{"compound": "Pd2AuSn", "space_group": "P4/mmm", "method": "r²SCAN", "electronic density of states near the Fermi level (within about 0.2 eV) [states/eV per atom]": 0.595, "average Fermi velocity [10⁵ m/s]": 4.831, "G_H [GPa]": 33.93, "modulus of elasticity (Hill average) [GPa]": 94.83, "elastic constant C11 [GPa]": 190.9, "elastic constant C12 [GPa]": 127.3}
{"compound": "Hf2GaN", "space_group": "R-3m", "system": "under uniaxial strain of -1% in the [11-20] direction", "method": "PBEsol", "electronic density of states near the Fermi level (within about 0.2 eV) [states/eV per atom]": 0.342, "average Fermi velocity [10⁵ m/s]": 5.163, "energy difference ΔE with respect to the unstrained lattice [meV per atom]": 1.198, "axial stress under uniaxial loading (tensile positive) [GPa]": -2.478}